First-principles data

## ZrSnSe₄ [P2/m]
optB86b-vdW results
exfoliation energy: 22.0 meV/Å²

## Si(SO4)2 [R-3]
r2SCAN+D4 results
exfoliation energy: 11.9 meV/Å²

## Ge₃S₄F₄ [P4̄]
r2SCAN+rVV10 results
exfoliation energy: 17.9 meV/Å²

## NbS₃ [P2₁/m]
optB86b-vdW results
exfoliation energy: 28.5 meV/Å²

## tetragonal BiOI [P4/nmm]
r2SCAN+rVV10 results
exfoliation energy: 17.1 meV/Å²

## 1T-ZrTe₂
optB86b-vdW results
exfoliation energy: 27.2 meV/Å²

## Ac₂AsBr₂ [P3̄m1]
vdW-DF3-opt2 results
exfoliation energy: 13.2 meV/Å²

## AlAsO₃ [R3̄]
r2SCAN+rVV10 results
exfoliation energy: 15.6 meV/Å²